Calculated properties

| Crystal | Space group | System | Theory | θ_CW (HSE06, fit to magnetic configurations) [K] |
|---|---|---|---|---|
| orthorhombic AuF4 | Fdd2 | transition: Néel | HSE06 fit to orders | -26 |
| cubic Ba2MoNbO6 | Fm-3m | transition: Néel | HSE06 fit to orders | -741 |
| tetragonal Cu2MoO5 | I41/a | transition: Néel | HSE06 fit to orders | 0.0 |
| trigonal Al3Ba2La4O18Ti2W | P-3 | transition: Néel | HSE06 fit to orders | -661 |
| ZnNi2O4 | I41/amd | transition: Curie | HSE06 fit to orders | 5 |
| triclinic C4CaFe2O12 | P-1 | transition: Néel | HSE06 fit to orders | -50 |
| Cu5FeSc2Ga3AlO13 | P3m1 | transition: Néel | HSE06 fit to orders | -2211 |
| AgCd2FeTe4 | I-42m | transition: Néel | HSE06 fit to orders | -379 |
| rhombohedral AlCu2FeO4 | R-3m | transition: Néel | HSE06 fit to orders | 100 |
| orthorhombic Fe2NiO4 | I212121 | transition: Curie | HSE06 fit to orders | -913 |
| orthorhombic Cl2Cu2O | Fddd | transition: Néel | HSE06 fit to orders | 12 |
| CuFeSc2O5 | P-6m2 | transition: Néel | HSE06 fit to orders | -1285 |